Calculated properties

Crystal; Space group; System; Functional; Remark; Result
wurtzite zinc oxide; P63mc, hexagonal; copper-sulfur pair (Cu_Zn–S_O), charge +1, spin 1, about Cs symmetry, nucleus: Cu with 3 O at 1.88 to 1.90 Å and 1 S at 2.24 Å, part of the defect and with the most spin; hybrid DFT (HSE06); "transition-metal guests' couplings missed their lab check; much of the isotropic part may be the PAW potential's error; the orbital term is left out, and may be large"; Fermi contact contribution to the ⁶³Cu hyperfine coupling -248 MHz
freestanding (101)-oriented Hf0.5Zr0.5O2 thin film 8 cation layers thick, cut from the ferroelectric orthorhombic Pca2_1 phase; -; each surface takes up 1 O as peroxide per 37 Å² cell, polar direction c, Hf and Zr ordered in alternate layers; r2SCAN+rVV10; "not checked against measurements; it may have no barrier to the lower form; only metastable; the k-mesh can miss a band edge"; "ionisation potential at the positive polar surface 4.71 eV; IP on the negative side of the polarization 6.92 eV; electron affinity χ of the positively poled surface 2.33 eV; electron affinity (EA) on the face with negative polarisation charge 4.54 eV; computed band-gap energy (counting any surface states) 2.4 eV"
BiSbTe3; P2/m, monoclinic; oxygen at the tellurium position (O_Te), ordered alloy, Wyckoff 2n, coordinated by 1 Sb and 2 Bi at an average distance of 3.04 Å; r2SCAN+rVV10 with HSE06 band edges; "a lower state may be missing; this method missed its lab check"; only stable charge state 0.00 e
rutile tin dioxide; P42/mnm, tetragonal; magnesium at the tin position (Mg_Sn), N↑ − N↓ equivalent to 1 μB at q = -1 and 0 μB at q = -2; DD-r2SCAN; -; "mass-weighted displacement ΔQ between charge states -1 and -2 3.10 amu^½ Å; largest atomic displacement between the -1 and -2 charge states 0.17 Å"
gaseous Ru(OMe)3; -; name: trimethoxoruthenium; binary-encounter-Bethe (BEB) theory on G0W0 levels//ωB97X-D3(BJ); not checked against measurements; "70 eV total electron ionisation (EI) cross-section 21.3 Å²; 100 eV total electron ionisation (EI) cross-section 21.2 Å²; 200 eV total electron ionisation (EI) cross-section 17.4 Å²; 500 eV total electron ionisation (EI) cross-section 10.5 Å²; 1000 eV total electron ionisation (EI) cross-section 6.44 Å²"
Dy2O3; Ia-3; Ru on Dy's site, on the 8a site with 6 O neighbours at a mean 2.28 Å, with the pure elements as reservoirs; rev-vdW-DF2 with HSE06 band edges; "the guest's 4f shell is frozen; not checked against measurements"; "defect formation enthalpy with the Fermi energy at midgap 7.98 eV; ground-state defect charge for E_F − E_V = E_g/2 1 e"
isolated slab with 6 metal-atom layers built from bulk P42/nmc ZrO2 in the (101) orientation; -; 3.6 × 3.6 × 5.2 Å cell setting, bare surfaces, 2 Zr replaced by Sm in the 2nd cation layer and 1 O removed from the slab per 45 Å² cell; PBEsol on r2SCAN+rVV10 geometries; "the same calculation in r2SCAN+rVV10 missed its lab check; the doped film is only metastable with the dopants in the middle"; segregation energy relative to the film centre, negative if favourable -0.383 eV per Sm
clean Si0.5Ge0.5(100)-p(2×2) with buckled dimers; -; "F atom (bonded to Si of the surface; F-surface Si 1.61 Å) of reacted XeF2 (split into Xe (with no bond to the surface) and 2 × F (on Si)), coverage 0.82 × 10¹⁴ cm⁻²"; r2SCAN+rVV10; "one random arrangement of the alloy; other products may be lower"; height above the topmost non-hydrogen atom of the adsorbate-free surface 1.0 Å
amorphous SiO2 film on amorphous InGaZnO4; -; "O atom (bonded to 2 Ga at 1.85 to 1.86 Å and 1 Zn at 2.14 Å; 3.2 Å from the defect's centre; 3.5 Å into the amorphous InGaZnO4 from the interface) at an O vacancy with added S (charge 0; 0.7 Å into the amorphous InGaZnO4 from the interface) in a stack"; r2SCAN ΔSCF on HSE06 geometries; "atoms' shifts narrowly missed their lab check; one small model of the interface"; core-level shift (CLS) of O 1s from its mean binding energy inside the pristine (defect-free) amorphous InGaZnO4 0.07 eV
amorphous In-Ga-Zn oxide (In:Ga:Zn = 2:1:3); -; "O atom (bonded to 2 In and 1 Ga; 2.63 Å from the defect) at an O vacancy holding one H (charge +1; as H on metal; the missing O was bonded to 3 In and 1 Zn; nearest metals In at 2.0 Å, Zn at 2.3 Å, In at 2.4 Å, In at 2.5 Å and Zn at 2.8 Å)"; DFT (r2SCAN); "not checked against measurements; a learned potential made the glass; without the cell's charged background, about 0.2 eV higher per unit of positive charge; with the core hole its sign may differ"; "initial-state O 1s binding energy relative to the average for oxygen in the defect-free film 0.08 eV; O 1s binding energy shift in the initial-state approximation, relative to the same atom without the defect 0.03 eV"
the aqueous cleavage of the Al-As bond of AlCl2(H2O)-AsH2 (a cluster model of AlAs) by HBr; -; 3 further explicit waters, etchant at 1 mol/L, its parts already together, direct path with no adduct; ωB97M-V/C-PCM//B3LYP-D4; "this method missed its lab check; includes the metal's uptake of water; the metal may hold too few waters"; "Gibbs free energy of association of the separated reactants into the reactant complex at 25 °C 6.9 kJ mol⁻¹; G(TS1) − G(separated reactants) for H transfer at 25 °C 31.1 kJ mol⁻¹; free energy ΔG of the uncleaved intermediate (no group other than water added to the metal) measured from the separate reactants at 25 °C -87.6 kJ mol⁻¹; ΔG of TS2 relative to the separated reactants (Al–Br formation and Al–As cleavage, 25 °C) -51.1 kJ mol⁻¹; Gibbs free energy change from the separated reactants to the product complex at 25 °C -98.1 kJ mol⁻¹"
2H polytype of WS2 (P63/mmc) with selenium replacing 6.25% of the sulfur (2.3×10²¹ dopant atoms per cm³); -; layered bulk, neutral dopants in a periodic supercell, undoped r2SCAN+rVV10 lattice parameters, without SOC; LAK on r2SCAN+rVV10 geometries; not checked against measurements; "doped-to-undoped conduction band velocity ratio at the filling level for one electron per dopant, corrected for supercell band folding 1.04; spectral weight retained by the unfolded CB at the energy that one electron per dopant would fill it to 99 %; relative Se weight in conduction-band states at the one-electron-per-dopant filling level 2.7 %; projected weight of the undoped conduction band on the atom to be replaced, at the level one electron per dopant would reach 2.6 %"
bare GaAs(110); -; "etch step (*As)2(*AsH)GaBr → the surface without it + GaBr(g) (GaBr leaving; once the site has reacted with 1 HBr), 1.35 nm² cell"; rev-vdW-DF2//r2SCAN+rVV10; not checked against measurements; "reaction energy ΔE with the products at infinite separation 2.20 eV; E_des of the gaseous product 0.95 eV"
TiN (100) (bare starting surface, added chlorine coverage 8.4 nm⁻²); -; recoil ejection of TiCl from the surface, outward momentum normal to the surface imparted to the entire TiCl moiety, attached via 5 Ti–N bonds with its Ti lying 2.21 Å beneath the topmost atom, 0.71 nm² simulation cell, 0 K; DFT (r2SCAN); not checked against measurements; single-point removal energy of neutral TiCl with no geometry optimization 7.90 eV
gas-phase dissociative electron attachment e⁻ + Mo(acac)3 → Mo(acac)2 + acac⁻; -; acac: acetylacetonato; r2SCAN-D4//ωB97X-D3(BJ); not checked against measurements; thermochemical threshold at 0 K 1.41 eV
α-cristobalite SiO2(101) surface with 4.9 single silanol groups per nm²; -; "band of the Si-O stretch of OH bonded to Si (mixed with the bend of OH bonded to Si; motion of the slab's own bonds; 5 modes per cell) at the reacting site before the step Zn-O-H* + HfCl4 → Zn-O-HfCl3* + HCl (earlier: ZnMe2 binds at O-H and loses Me as CH4, then H2O replaces the grafted group's Me with OH, releasing CH4), cell area 1.6 nm²"; DFT (PBEsol); such values missed their lab check in r2SCAN+rVV10; harmonic vibrational frequency (intensity-weighted average) 915 cm-1
a Ga vacancy with added H near the interface of pseudomorphic Al0.25Ga0.75N on GaN(0001); -; 4.2 Å into the Al0.25Ga0.75N from interface 1, the Ga face, (0001), of GaN against Al0.25Ga0.75N; HISS; "one site in one model; one charge is only metastable; the defect moves or rebonds away from this site; a broken-symmetry spin state; the same calculation in HSE06 missed its lab check"; energy of the +2/+1 transition level relative to the valence-band edge of GaN -0.56 eV
HfO2 (hafnium oxide); Pca21, orthorhombic; lanthanum-magnesium pair (La_Hf–Mg_Hf), charge 0, spin 1/2, about C1 symmetry, nucleus: O with 3 Hf at 2.05 to 2.24 Å, 2.48 Å from the atom with the most spin; hybrid DFT (HSE06); the electron may be partly the host's own; l = 1 component of the spin population in the atom's PAW sphere 0.102 electrons
hexagonal lanthanum oxide; P-3m1, trigonal; aluminum-germanium pair (Al_La–Ge_La), charge 0, spin 1/2, about C1 symmetry, nucleus: La with 7 O at 2.34 to 2.76 Å, 3.8 Å from the atom with the most spin, mean of 2 alike; PBEsol on HSE06 geometries; "this charge is never the stable one; the isotropic part lacks core polarization"; "¹³⁹La isotropic hyperfine coupling constant 34.2 MHz; anisotropic HF constant b of ¹³⁹La (defined by A∥ = a + 2b) 2.29 MHz"
Al; Fm-3m; Fe migration by the vacancy mechanism, on Al's site, paired with a vacancy of Al; DFT (r2SCAN); -; "magnetic moment of Fe in the lowest-energy state 2.34 μ_B; ground-state relaxation volume -11.7 Å3; shortest Fe-Al distance in the lowest-energy state 2.74 Å"
gaseous Ti(NMe2)3(O2CH); -; name: tris(dimethylamido)(formato)titanium; ωB97M-V without VV10//ωB97X-D3(BJ); not checked against measurements; isotropic static electronic polarizability 24.3 Å3
amorphous form of In2O3; -; "O atom (bonded to 3 In; 3.18 Å from the defect) at an O vacancy with one H 3.3 Å away (charge -1; as H on metal; the missing O was bonded to 3 In; the metals nearest to the vacant site are In at 1.4 Å, In at 1.9 Å, In at 2.3 Å, In at 3.1 Å and In at 3.8 Å)"; DFT (r2SCAN); "such values missed their lab check; a learned potential made the glass; metals trap two of the electrons, and in HSE06 such forms are almost never as stable as charge +1"; "nuclear quadrupole coupling constant C_Q of ¹⁷O 4.50 MHz; EFG asymmetry parameter η 0.46"
wet-etch step in which aqueous HF2⁻ breaks the Ge-O bond of the GeO2 cluster model Ge(OH)3-OGe(OH)3; -; etchant at 1 mol/L, no additional explicit waters, associative path; B3LYP-D4/C-PCM; "this method missed its lab check; the vibrations don't confirm a saddle; with so few waters the barrier may be far off"; Gibbs energy change at 25 °C on going from the structure at the foot of the ωB97M-V barrier to the one at its top 32.7 kJ mol⁻¹
amorphous InGaO_x (In/Ga = 1/2); -; "O atom (neighbours Ga at 1.80 Å (which has 4 O), Ga at 1.88 Å (4 O), In at 2.13 Å (5 O); 1.42 Å from the defect) at an O vacancy (charge +2; the missing O was bonded to 1 In and 2 Ga; nearest metals Ga at 1.7 Å, Ga at 1.9 Å, In at 2.2 Å, In at 3.2 Å and Ga at 3.5 Å), convolved with a 1 eV broadening function, energies calibrated on the observed peak of ZnO"; r2SCAN with a full core hole; "such values missed their lab check; a learned potential made the glass"; "oxygen K-edge XAS onset (0.25 Mb cross-section threshold) 532.39 eV; normalized first moment of the O K-edge XAS spectrum over 528–548 eV 538.84 eV; position of the 1st of 3 absorption peaks at the O K edge 534.4 eV; O K-edge absorption peak energy (2nd of 3 peaks) 536.6 eV; photon energy at the 3rd of 3 O K-edge absorption maxima 539.1 eV"
gas-phase dissociative ionization e⁻ + MgCp(SiMe3) → MgCp + SiMe3⁺ + 2 e⁻; -; -; r2SCAN-D4//ωB97X-D3(BJ); not checked against measurements; thermochemical threshold at 0 K 8.51 eV
rutile TiO2 supercell (16 formula units) with 1 Ga and 1 V substituting for Ti atoms; -; lowest-energy arrangement identified, zero stress, space group Cm (No. 8), axes of the ideal rutile cell with a ≤ b; DFT-LDA; "the same calculation in r2SCAN+rVV10 missed its lab check; the cell is polar, so this may be a frozen ferroelectric's response; undoped rutile TiO2 comes out much too soft"; "soft-mode frequency along the a axis 55 cm-1; soft phonon frequency for polarization along b 55 cm-1; soft-mode frequency (E ∥ c) 87 cm-1; soft-mode fraction of the ionic dielectric tensor component ε_ion,aa 0.12; fractional soft-mode contribution to ε_ion along b 0.12; c-axis soft-mode contribution normalized to the c-axis ionic dielectric constant 0.25"
an O vacancy with added H and F near the interface of Si4O5N2 on Si(001); -; 0.3 Å into the amorphous Si4O5N2 from interface 1; hybrid DFT (HSE06); "one site in one model; its depth differs with its charge; not checked against measurements"; "E_bind (free H and F atom reference, >0 = bound), q = 0 in both initial and final states 7.71 eV; binding energy (positive if bound) relative to a free H atom and a free F atom (Fermi level at the VBM of Si) 7.71 eV; binding energy (positive if bound) relative to a free H atom and a free F atom (Fermi level at mid-gap of Si) 7.71 eV; binding energy (positive if bound) relative to a free H atom and a free F atom (Fermi level at the CBM of Si) 7.71 eV"
amorphous In-Ga-Zn oxide (In:Ga:Zn = 1:1:4); -; "O atom (bonded to 1 In, 1 Ga and 1 Zn; 3.37 Å from the defect) at an O vacancy (charge +2; the missing O was bonded to 4 Zn; nearest metals Zn at 1.9 Å, Zn at 2.0 Å, Zn at 2.2 Å, Zn at 2.5 Å and Zn at 3.4 Å)"; LAK on r2SCAN geometries; "such values missed their lab check; a learned potential made the glass; includes a lasting rearrangement of the glass"; nuclear quadrupole coupling constant C_Q of ¹⁷O 5.48 MHz
N at the coincidence interface of Ir(111) with N-terminated WC-type TaN(0001); -; 1 solute per 1.02 nm², 16:13 surface unit cell match, twist angle 13.9°, TaN strain 2.7% and 2.7%; DFT (PBEsol); "the same calculation in r2SCAN missed its lab check; an idealized interface, with no sites tried inside the TaN; the fracture surfaces are metastable"; Δ(2γ_int) per solute atom in the Rice-Wang model, solute on the TaN fracture surface (negative = embrittling) 0.02 eV
F⁻/NH4⁺ attack on the Si–O bond of Si(NH2)(OH)2–OSiH3 (SiON cluster model) in water; -; 3 additional explicit water molecules, 1 M preassociated etchant, associative pathway; ωB97M-V/C-PCM//B3LYP-D4; this method missed its lab check; "Gibbs free energy of association of the separated reactants into the reactant complex at 25 °C 12.3 kJ mol⁻¹; first transition-state free energy referenced to the reactants at infinite separation (silicon–fluorine bond formation, 25 °C) 34.4 kJ mol⁻¹; Gibbs energy of the addition intermediate at 25 °C measured from the isolated reactants 18.1 kJ mol⁻¹; Gibbs energy at 25 °C of the second transition state, where the silicon–oxygen bond breaks, referenced to infinitely separated reactants 56.6 kJ mol⁻¹; Gibbs free energy change from the separated reactants to the product complex at 25 °C 1.4 kJ mol⁻¹"
one Sr atom on suspended single-layer 1H-MoS2 with two adjacent S2 double vacancies, each an empty column; -; -; rev-vdW-DF2 on r2SCAN+rVV10 geometries; "the same calculation in r2SCAN+rVV10 missed its lab check; a lower state that displaces an atom of the sheet isn't counted"; "−ΔE_ads at the most stable site, relative to the free atom 3.89 eV; energy at the most stable site relative to an adatom on the pristine sheet -2.59 eV"
tantalum in place of an hafnium atom in amorphous Hf41Si11N48; -; averaged over the different sites; RPBE on r2SCAN geometries; "not checked against measurements; a learned potential made the glass; the electronic state varies in some hops; sites were chosen for an easy hop of the host's atom"; "activation barrier for a jump into an adjacent vacant Hf site 1.75 eV; Q − Q_self for the vacancy hop, with Hf as the self-diffusing atom (barrier difference less binding) 0.24 eV"